## V2NbCN2 (Imm2)
r2SCAN meta-GGA results
phonon-limited resistivity at 300 K: 32 μΩ cm

## ordered Mg₀.₅Cd₀.₂₅Zn₀.₂₅Te₀.₇₅Se₀.₂₅ (Pmm2, no. 25)
PBEsol+U results
hole mass (harmonic mean over directions): 0.548 m_e
energy of mixing from Mg2CdZnTe4 and Mg2CdZnSe4 in the Pmm2 structure: 12.99 meV/atom

## NiBi₂ (C2/m, no. 12), +2.4% uniaxial strain along [001]
DFT (PBEsol) results
density of states within about 0.2 eV of the Fermi level: 0.463 states/eV per atom
energy relative to the unstrained cell: 2.703 meV/atom
uniaxial stress, positive in tension: 1.528 GPa

## ScIr2AgB2 (Cmmm)
optB86b-vdW results
remark: doubtful: it includes the strain energy of another functional's geometry
formation energy: -0.2 eV/atom

## Lu3O4Br (P4/mmm)
r2SCAN meta-GGA results
calculated band gap: 1.6 eV

## Ag₄InSn (Amm2, no. 38)
r2SCAN meta-GGA results
volume: 19 Å³/atom

## Sr₃SSe₂ (P3̄m1, no. 164)
GLLB-SC results
hole mass (harmonic mean over directions): 0.594 m_e

## ordered In₀.₅Al₁.₅NAs (Cm, no. 8)
SCAN+rVV10 results
formation energy: -0.6 eV/atom